First-principles data

r²SCAN+rVV10 run on clean bixbyite In₂O₃(111) surface, surface O atom (bonded to 3 In, and to C of the adsorbate; 0.1 Å above the adsorbate-free surface's top heavy atom) beside intact adsorbed acetic acid, θ = 0.56 nm⁻² (remark: at best metastable, as a reacted form is lower) finished: O-In bond length (min) = 2.19 angstrom, longest O–In bond = 2.41 angstrom, distance from surface O to the bonded C atom of the adsorbate = 1.49 angstrom